Simulation summary

Cu2MgI4 (I-42m, #121) by r2SCAN+rVV10 => shear modulus of elasticity 11 GPa, Young's modulus 29 GPa
SrNi4O8 (R-3m, #166) by r2SCAN+U+rVV10 => shear modulus of elasticity 54 GPa, Young's modulus 137 GPa
SrTh5Sb3 (Pm, #6) by r2SCAN+rVV10 => shear modulus of elasticity 27 GPa, Young's modulus 72 GPa
1T-cobalt diselenide by DFT (r2SCAN) => shear modulus of elasticity 22 GPa, Young's modulus 59 GPa
Sc4Zr2Cu8Be12Zn3 (I4/mmm, #139) by DFT (r2SCAN) => shear modulus of elasticity 88 GPa, Young's modulus 213 GPa
YAlSi (Cmcm, #63) by DFT (r2SCAN) => shear modulus of elasticity 69 GPa, Young's modulus 166 GPa
Zr8CoNi3Pd4Sn8 (I-4m2, #119) by DFT (r2SCAN) => shear modulus of elasticity 61 GPa, Young's modulus 158 GPa
AgAl2F7 (P-1, #2) by DFT (r2SCAN) => shear modulus of elasticity 41 GPa, Young's modulus 103 GPa
hafnium silicon selenide (HfSiSe) (P4/nmm, #129) by r2SCAN+rVV10 => shear modulus of elasticity 72 GPa, Young's modulus 178 GPa
InTaW8Se6S12 (P6_3/mmc, #194) by r2SCAN+rVV10 => shear modulus of elasticity 26 GPa, Young's modulus 62 GPa
IrPt20Cu7Au4 (P4/mmm, #123) by DFT (r2SCAN) => shear modulus of elasticity 64 GPa, Young's modulus 175 GPa
Ba2Sc2O5 (Pbcm, #57) by DFT (r2SCAN) => shear modulus of elasticity 51 GPa, Young's modulus 132 GPa
RuOsSi2 (Fm-3m, #225) by DFT (r2SCAN) => shear modulus of elasticity 135 GPa, Young's modulus 352 GPa
Nb4O7 (P-1, #2) by DFT (r2SCAN) => shear modulus of elasticity 38 GPa, Young's modulus 102 GPa
PbSb2Te4 (R-3m) by r2SCAN+rVV10 => shear modulus of elasticity 22 GPa, Young's modulus 54 GPa
Rh4Pd2Be5 (Cmmm, #65) by DFT (r2SCAN) => shear modulus of elasticity 75 GPa, Young's modulus 200 GPa
Pd4Pt4Bi (I4/mmm, #139) by DFT (r2SCAN) => shear modulus of elasticity 46 GPa, Young's modulus 127 GPa
Ti3S (P4/nmm, #129) by DFT (PBEsol) => shear modulus of elasticity 56 GPa, Young's modulus 146 GPa
ErCo3Si2 (C2/m, #12) by DFT (r2SCAN) => shear modulus of elasticity 86 GPa, Young's modulus 215 GPa
Au4AlO2 (R-3m) by DFT (r2SCAN) => shear modulus of elasticity 41 GPa, Young's modulus 114 GPa
CsRh2Al9 (P6/mmm, #191) by DFT (r2SCAN) => shear modulus of elasticity 47 GPa, Young's modulus 117 GPa
Be8Ge8BiP15 (P1, #1) by DFT (r2SCAN) => shear modulus of elasticity 67 GPa, Young's modulus 160 GPa
Zr2B2Cl (P63/mmc) by DFT (r2SCAN) => shear modulus of elasticity 61 GPa, Young's modulus 158 GPa
CeNi5 (P6/mmm, #191) by DFT (r2SCAN) => shear modulus of elasticity 71 GPa, Young's modulus 187 GPa